According to mBEEF, AlPd2La [No. 194] has an average volume per atom of 20.6 Å³/atom.